Calculated properties

Pbcn-phase HfO₂ with Ti substituting 6.25% of the cations, lattice-matched to the polar phase's (001) plane under 0% biaxial strain, own minimum-energy orientation, cation disorder from a single Hf₃₀Ti₂O₆₄ SQS
functional: GGA-PBEsol
remark: not checked against measurements
relative energy with respect to the ferroelectric Pca2_1 film: 62.0 meV per formula unit

amorphous oxide of In and Zn in the atomic ratio 1:1, O atom (bonded to 1 In and 3 Zn at 1.95 to 2.13 Å), quenched sample no. 7, free of defects
functional: HSE06 on r²SCAN geometries
remark: such values missed their lab check; a learned potential made the glass
C_Q (e²qQ/h) of ¹⁷O: 2.36 MHz

cubic SrTiO₃ (Pm-3m) doped with Y on 12.5% of the Sr sites (2.1×10²¹ cm⁻³), without spin-orbit coupling, periodic arrangement of neutral dopant atoms, undoped bulk r2SCAN cell dimensions
functional: r²SCAN
remark: the same calculation in HSE06 missed its lab check; forms that distort the whole host were lower
m*_opt (undoped host, rigid bands, same electron concentration): 0.783 m_0
ħω_p (unscreened, undoped host in the RBA, equal electron density): 1.92 eV

interstitial H near the interface of SiO2 on relaxed Si0.25Ge0.75(001), 1.2 Å from interface 2 in a-SiO₂, bonded to 1 Ge for q = +1 and to 1 Si for q = -1
functional: r²SCAN
remark: one site in one model; a metastable level in HSE06; its rebonding leaves an atom further out short of a bond; the same calculation in HSE06 missed its lab check
ε(+1/0) − E_VBM, Si₀.₂₅Ge₀.₇₅: 0.00 eV

ordered In₀.₂₅Al₀.₇₅P (P4̄3m, #215), substitutional Mo on the In site (MoIn), ordered phase of the alloy
functional: DD-RSH-CAM
remark: less sure for a partly filled d or f shell
transition level ε(+1/0) measured from the VBM: 1.41 eV
transition level ε(+1/0) measured down from the CBM: 1.14 eV
transition level ε(0/-1) measured from the VBM: 1.97 eV
transition level ε(0/-1) measured down from the CBM: 0.58 eV

β-N₄Si₃ (P6₃/m, #176), B–C defect pair (BSi–CSi), total spin moment of 1 μB in the 0 charge state and 0 μB in the -1 charge state, with a metastable structure in the -1 charge state
functional: HSE06 + one-dimensional multiphonon theory
remark: the pair isn't bound at some charges; from an extrapolated curve; such values missed their lab check badly, and real capture can be far faster
direct multiphonon hole capture cross-section at 450 K, charge state -1: 1.3e-14 cm²

bare TaC(100) surface, etch step CCl4(g) → CCl3 (on 2 Ta) + Cl (on 1 Ta), where the CCl3 is held only through its Cl, with no bond from its C to the surface (CCl4 breaking its C-Cl bond), 1.29 nm² surface cell
functional: r²SCAN+rVV10
remark: not checked against measurements; no saddle was found
activation energy from the initial state: 0.00 eV

first transition state in the aqueous cleavage of the Si-O bond of Si(OH)3-OB(OH)3⁻ (a cluster model of borosilicate glass) by OH⁻ with N(CH3)4⁺, 3 further explicit waters, etchant at 1 mol/L, its parts already together, associative path; at this point: Si-O forms and H transfer
functional: B3LYP-D4/C-PCM
length of the Si–O bond to the leaving group: 1.610 Å
imaginary frequency (absolute value): 245 cm-1
Si-O distance (forming bond): 2.311 Å
∠(incoming group···central atom–leaving group): 85 °

the reaction SiI3OCH(CH3)2* → CH3CH(CH3)O* + SiI3* on Si/Ti-terminated C54-TiSi2(131) (axes a < b < c)
functional: r²SCAN+rVV10//rev-vdW-DF2
remark: the same calculation in rev-vdW-DF2 missed its lab check; it probably has a faster way to split
ETS relative to the gas-phase reactant: -2.19 eV

6-atom zinc nucleus on the clean RuAl(110) surface, unreacted adsorbed state
functional: GGA-PBEsol
remark: the same calculation in r2SCAN+rVV10 missed its lab check; a larger cell may hold a lower, longer shape
flat-lying to heaped or upright conversion energy: 1.78 eV

aqueous-phase Ge–O bond scission in the cluster model Ge(GeH₃)(OH)₂–OGeH₃ of native GeOx, etchant HF, associative attack at 1 molar etchant, with 3 more water molecules included explicitly
functional: PBE0-D3(BJ)/SMD//B3LYP-D4
remark: this method missed its lab check
overall free-energy barrier ΔG‡ (25 °C, largest climb from the reactants or any earlier minimum): 60.2 kJ mol⁻¹
base-10 logarithm of the per-bond Eyring rate in s⁻¹ at 25 °C and an etchant concentration of 1 mol L⁻¹: 2.2

a-SiO₂ with 4.1 surface OH sites per nm², band of the O-C stretch of CH3 bonded to O (mixed with the Si-O stretch of O bonded to C and Si; the higher in wavenumber of 2 such; one mode per cell) at the reacting site after the step O-H* + SiPh(OMe)3 → O-SiPh(OMe)2* + MeOH, cell area 1.5 nm²
functional: GGA-PBEsol
remark: not checked against measurements; one small patch, and a learned potential made the glass; the product may have lower forms; rough, from few k-points
integrated IR absorption intensity per cell, summed over both in-plane polarisations: 180 km/mol

extra tin atom in phosphosilicate glass with a 1:8 P-to-Si ratio, averaged over cells with only the lowest-energy site of each counted
functional: HSE06 on r²SCAN geometries
remark: not checked against measurements; the glass is a bond-switching model; charge or spin leaves the guest in some cells; inside a band
transition level ε(+3/+2) measured from the VBM: -0.38 eV

formation of MoI₃ and CH₃I from MoI₄ and CH₃ via gas-phase abstraction
functional: PW6B95-D3(BJ) on a saddle from the learned potential OrbMol-v2
remark: not checked against measurements; DFT didn't confirm this saddle
transition-state electronic energy relative to the separated reactants (quartet path): 9.3 kJ/mol

interstitial Re in amorphous Ta₅₀Si₂₀N₃₀, starting positions at the largest voids, after relaxation, mean over sites
functional: r²SCAN
remark: not checked against measurements; a learned potential made the glass; an estimate, as the glass settled further at some sites
E_sol (ref. bulk Re): 0.80 eV

bilayer of GaSe-type Ga2SSe (S-Ga-Ga-Se from the bottom) on GaS in AbbA AbbA stacking, stacking notation starts at the bottom, capitals mark anions, common in-plane lattice imposed on the layers
functional: HSE06-D3(BJ) on r²SCAN+rVV10 geometries
remark: not checked against measurements
Δφ (electrostatic potential in vacuum, above minus below): 211.5 mV

Sc–O bond cleavage in Sc(OH)₂(H₂O)-OSc(OH)₂(H₂O) (a cluster model of Sc₂O₃) by H₃PO₄ in aqueous solution, extra explicit H2O: 3, etchant: 1 mol/L, path: alternative to lowest found, mechanism: metal binds incoming group first
functional: r²SCAN-D4/SMD//B3LYP-D4
remark: this method missed its lab check; a structure keeps a stray imaginary mode; the metal has fewer neighbors than in many solids, so may react far more easily than its film; the metal may hold too few waters; ωB97M-V's barriers on metals are below measured ones; forms with a further bridge, which can be much lower, were left out
overall free-energy barrier ΔG‡ (25 °C, largest climb from the reactants or any earlier minimum): 48.2 kJ mol⁻¹

RhSi (Pnma, #62), I interstitial (Iᵢ), I on the Si site with the host atom pushed off it, p(I2) = 1 bar, assuming no compound formation
functional: r²SCAN+rVV10 on rescaled r²SCAN geometries
remark: not checked against measurements; the lowest interstitial has a host atom off its site, which may take a high barrier to reach; the small cell strains the interstitial, raising its energy
log₁₀ ceq (dissolved I atoms per host atom, T = 100 °C): -83.9
log₁₀ ceq (dissolved I atoms per host atom, T = 400 °C): -48.7
log₁₀ ceq (dissolved I atoms per host atom, T = 800 °C): -32.3

hydroxyl-covered (0001) face of alpha-Al₂O₃ with 15.3 bridged OH groups/nm², band of the C-C stretch of CH2 bonded to C and Si (mixed with the rock of CH3 bonded to C; the higher in wavenumber of 2 such; one mode per cell) at the reacting site after the step O-H* + Si(nPr)Cl3 → O-Si(nPr)Cl2* + HCl, cell area 1.4 nm²
functional: GGA-PBEsol
remark: not checked against measurements; the product may have lower forms; rough, from few k-points
integrated IR absorption intensity per cell, summed over both in-plane polarisations: 28 km/mol

m-HfO₂, H–O defect pair (Hᵢ–Oᵢ), total spin moment of 1 μB in the +2 charge state and 0 μB in the +1 charge state, with a metastable structure in the +1 charge state
functional: r²SCAN
remark: the pair isn't bound at some charges; one charge is only metastable; this method missed its lab check
transition level ε(+2/+1) measured from the VBM: 0.23 eV
transition level ε(+2/+1) measured down from the CBM: 4.35 eV

interstitial O atom in the vicinity of the a-Hf₀.₅Zr₀.₅O₂/a-SiO₂ interface, site in a-Hf₀.₅Zr₀.₅O₂ at 5.8 Å from interface no. 2, bound to 2 O in the +2 state and to 1 Hf plus 2 Zr in the -2 state, Fermi energy at the a-Hf₀.₅Zr₀.₅O₂ valence band edge, vs. O₂ molecules
functional: r²SCAN
remark: one site in one model; its depth differs with its charge; not checked against measurements
ΔHf (q = +2): -0.09 eV
ΔHf (q = +1): 0.47 eV
ΔHf (q = -1): 2.23 eV

amorphous In-Ga-Zn-O (In:Ga:Zn = 5:1:6), O atom (bonded to 3 In and 1 Zn; 3.22 Å from the defect) at an O vacancy holding one H (charge -1; as H on metal; the missing O was bonded to 2 In and 2 Zn; nearest metals Zn at 1.8 Å, In at 1.9 Å, In at 1.9 Å, Zn at 2.5 Å and Zn at 3.1 Å)
functional: r²SCAN
remark: not checked against measurements; a learned potential made the glass; the structure isn't a minimum in HSE06; metals trap two of the electrons, and in HSE06 such forms are almost never as stable as charge +1; without the cell's charged background, about 0.2 eV higher per unit of positive charge; with the core hole its sign may differ
initial-state O 1s core-level binding energy shift relative to the O average in the defect-free film: -0.10 eV
O 1s BE shift (initial state only, same atom, defective minus pristine): -0.35 eV

reaction Si2H6* + Cl* → SiH3SiH2* + HCl* on Ru/Si-terminated CsCl-type RuSi(110) precovered with 7.2 Cl per nm², surface cell area 0.97 nm²
functional: optB88-vdW//rev-vdW-DF2
remark: not checked against measurements; the surface itself rearranges; the layer rearranges into a higher form than its reference, and a lower one may exist; an adsorbed state may be short-lived; an adsorbate has partly split
reaction energy relative to isolated adsorbed species, without coadsorbate interactions: 0.56 eV

a single Pt adatom at an A step (with a square microfacet) of Hf(0001)
functional: transition-state theory on r²SCAN+rVV10 with PBEsol's prefactor
remark: this method missed its lab check on barriers; the slab's magnetism may be an artefact
jump rate per path parallel to the step at its foot, 25 °C: 0.25 s⁻¹
jump rate per path parallel to the step at its foot, 100 °C: 100 s⁻¹
jump rate per path parallel to the step at its foot, 250 °C: 95000 s⁻¹
jump rate per path parallel to the step at its foot, 400 °C: 4.2e+06 s⁻¹

3C-CSi, substitutional Rh on the Si site (RhSi), μ_tot(q = +1) = 0 μB, μ_tot(q = 0) = 1 μB
functional: r²SCAN + one-dimensional multiphonon theory with HSE06 coupling
remark: other routes probably dominate; such values missed their lab check badly, and real capture can be far faster
direct multiphonon hole capture cross-section at 300 K, charge state 0: 2.5e-21 cm²

Ti at an Ru site in a-Ru₇₂B₂₈, site-averaged
functional: RPBE on r²SCAN geometries
remark: not checked against measurements; a learned potential made the glass; only 1 site gave a value; sites were chosen for an easy hop of the host's atom
barrier to jump into a neighbouring Ru vacancy: 1.09 eV

diffusive transport of oxygen along the Σ3[11̄0](111) symmetric tilt GB in tungsten (bcc)
functional: r²SCAN
remark: this method missed its lab check
activation energy Q for diffusion parallel to [11̄0], incl. any defect formation: 1.56 eV
activation energy Q for diffusion parallel to [112̄], incl. any defect formation: 1.56 eV
minimum activation energy over directions, referenced to bulk diffusion: 1.39 eV
ΔQ + E_seg for the direction of lowest activation energy, with ΔQ = Qgb − Q_bulk: -2.39 eV

monoclinic ZrO2 (P21/c), Sc on Zr's site next to Y on Zr's site, charge -1, spin 1/2, about C1 symmetry, nucleus: O with 2 Zr at 2.05 to 2.12 Å and 1 Sc at 2.08 Å, 2.8 Å from the atom with the most spin
functional: HSE
remark: this charge is never the stable one
¹⁷O isotropic hyperfine coupling constant: -9.08 MHz
anisotropic ¹⁷O hyperfine coupling constant b (A∥ = a + 2b): -7.47 MHz
nuclear quadrupole coupling constant of ¹⁷O: -1.06 MHz
EFG asymmetry (Vxx − Vyy)/Vzz: 0.85
spin-up minus spin-down electron count in the atom's Voronoi cell: 0.043 electrons
atomic s spin population ρs (PAW sphere): 0.001 electrons

substitutional N on an O site with added H near the amorphous Al₂O₃/amorphous InGaZnO₄ interface, 6.6 Å from interface 2 on the amorphous InGaZnO₄ side
functional: HSE
remark: one site in one model; a metastable level; the glass itself may hold the carrier; the passivant doesn't stay bonded at the defect; includes a wider rearrangement of the stack; an unsure charge correction; this method missed its lab check
+4/+3 trap level above the valence band edge of amorphous InGaZnO₄: 2.42 eV

aqueous-phase HF₂⁻ attack cleaving the Ta–N linkage of the TaO(OH)₂-NHTaO(OH)₂ cluster representing an oxidized tantalum nitride surface, plus 3 explicit H2O, etchant conc. 1 M, route beginning with attachment of the incoming group to the metal
functional: r²SCAN-D4/SMD//B3LYP-D4
remark: this method missed its lab check; includes the metal's uptake of water; the metal may hold too few waters; forms with a further bridge, which can be much lower, were left out
relative Gibbs energy of TS1 (Ta-F formation, 25 °C, separated reactants taken as zero): -101.8 kJ mol⁻¹
free energy of intermediate 1 (bond not yet cleaved, new ligand other than water bound to the metal) at 25 °C with respect to the separated reactants: -159.4 kJ mol⁻¹
ΔG(separated reactants → TS2) for Ta–F bond formation with transfer of H at 25 °C: -121.1 kJ mol⁻¹
free energy of intermediate 2, with the bond unbroken and a new non-aqua ligand on the metal centre, relative to the isolated reactants at 25 °C: -179.8 kJ mol⁻¹
Gibbs free energy of TS3 (Ta-N bond cleavage) relative to the separated reactants at 25 °C: -137.1 kJ mol⁻¹

layered hexagonal Al₀.₇₅Sc₀.₂₅N (flatness imposed) with an P content of 2.08% on the anion sublattice, cell and ions relaxed to zero stress, single Al₃₆Sc₁₂PN₄₇ SQS cell
functional: r²SCAN
remark: not checked against measurements
a-axis lattice parameter: 3.406 Å
lattice parameter c: 4.311 Å

amorphous In-Ga-Zn-O (In:Ga:Zn = 2:1:3), Zn atom (bonded to 5 O; 2.81 Å from the defect) at interstitial H (charge +1; as a hydroxyl; nearest metals In at 2.7 Å, In at 2.8 Å, Zn at 2.8 Å, Zn at 2.8 Å and Ga at 3.1 Å)
functional: r²SCAN
remark: such values missed their lab check; a learned potential made the glass; includes a lasting rearrangement of the glass
⁶⁷Zn NMR quadrupolar coupling parameter C_Q: -23.9 MHz
electric-field-gradient (EFG) asymmetry η: 0.50